Computed values

Pb2SeTe (space group I4_1/amd, No. 141) was studied in optB88-vdW, where its median of the optical transition energies equals 2.118 eV.
Within HSE06+D3(BJ), a Sc_{Zr} center in Te5Zr (space group Cmcm, No. 63) (1 of 6 replaced) (remark: doubtful) is found to have a substitutional energy of 0.05 eV.